Crystal	Space group	Functional	RMS atomic displacement (S, a axis, 298 K) [Å]	√⟨u_b²⟩ of S at 298 K [Å]	Root-mean-square displacement of sulfur along the c axis at 298 K [Å]
ordered Cd0.5Zn0.5S	Pna21, No. 33	r²SCAN	0.103	0.102	0.103